Simulation summary

1. V4GaS8 (001) in #216, 14.3 Å film: DFT (PBEsol) average nearest-neighbor distance 2.256 Å, distance between the top and bottom atomic planes of the slab 12.27 Å, shortest nearest-neighbor distance 2.182 Å
2. B1 NbC, W substitutional on Nb, 1 in 16: PET-OMat-S (machine-learned potential) substitutional energy 1.5 eV
3. La2Ir4NiGe3 in P-4m2, Ag substituting for Ir (site 2 of 3), 1 in 12: hybrid DFT (HSE06) substitutional energy 1.9 eV
4. Pt3Sn2 in Pnma, (110) surface, 8.9 Å film: N12 density of states within about 0.2 eV of the Fermi energy 0.545 states/eV per atom
5. W2RuPt (100) in #139, 5.8 Å film: r2SCAN+SOC work function Φ 4.7 eV
6. six-layer hexagonal BaRuO3, P substitutional on O (site 2 of 2), 1 in 18: DFT (r2SCAN) substitutional energy 4.4 eV
7. Ti2CuSn in #123, Au substitutional on Cu, 1 in 8: DFT (PBEsol) substitutional energy -0.6 eV
8. HgZn3SSe3 in #8: PET-MAD-S 1.6 (machine-learned potential) formation enthalpy -0.7 eV per atom